Computed values

## diamond cubic Si [Fd-3m, no. 227], Te(Si)-V(Si), charge q = 0, electron spin 1, symmetry ≈ C_3v
r2SCAN on HSE06 geometries results
remark: such values missed their lab check; the ground state is unsure; not corrected for spin contamination
zero-field splitting D (spin-spin part only): 521 MHz
size of the zero-field splitting E (spin-spin part only): 0.00 MHz